First-principles data

| formula | space group | system | method | remark | binding energy (positive if they attract) [eV] |
|---|---|---|---|---|---|
| Cu | Fm-3m | Ru-C pair (Ru on Cu's site and interstitial C), 108-site supercell, 3.10 Å apart, sharing 3 host neighbours, C beside 6 Cu | PBEsol on rescaled r2SCAN geometries | not checked against measurements; may not be converged with the k-mesh | -0.026 |